Calculated properties

HSE gives tetragonal ordered PtIn0.2Al0.8 (P4/mmm, No. 123) an average volume per atom of 15.1 Å3/atom.